r²SCAN run on Zn₃Rh in #139 finished: absorption of a small sphere in water (400 to 700 nm) = 20 μm²/μm³, absorption of a small sphere in water (700 to 1350 nm) = 5.9 μm²/μm³